Computed values

BaCdF4 [R-3m] by GGA-PBEsol → volume 16 Å^3/atom
HfZrMoN3 [No. 156], (0001) plane strained biaxially by +2.4% by r2SCAN+rVV10 → electronic density of states near the Fermi level (within about 0.4 eV) 0.406 states/eV per atom
BiSb3SeTe5 [Cm] by HSE06@PBE (remark: doubtful: the step to a band edge, which was taken from another method's bands, may not hold here) → calculated E_g^dir 0.360 eV
lead metagermanate [No. 155] by MACE-MPA-0+D3(BJ) (machine-learned potential) → Voigt–Reuss–Hill shear modulus 40.45 GPa, aggregate Young's modulus Y (VRH) 110.3 GPa, elastic constant C11 189.5 GPa, elastic constant C12 117.4 GPa, elastic constant C13 98.44 GPa, elastic constant C33 202.8 GPa